DFT results

transition-state theory on optB88-vdW//r2SCAN+rVV10 run on SiOCH model surface of methylated a-SiO2 (2.8 Si-CH3/nm², 1.4 OH/nm²), TiI4 adsorbed, supercell area 1.45 nm², p_gas = 10 Pa (remark: not checked against measurements; one patch of a glass that a learned potential made; the slab may have a lower form) finished: log10 of the equilibrium site occupancy (fraction of sites) by the intact molecule at 250 °C, neglecting reactions = -6.8